DFT results

- tetragonal AsCrPt6 (space group P4/mmm): LDA volume 14.6 Å³ per atom